Simulation summary

Formula & Space group & System & Theory & Remark & Surface energy [J/m^2] \\
\hline
Ag$_2$GeSSe$_2$ (100) surface & No. 36 & slab thickness = 6.1 Å & LDA & doubtful: it includes the strain energy of another functional's geometry & 0.32 \\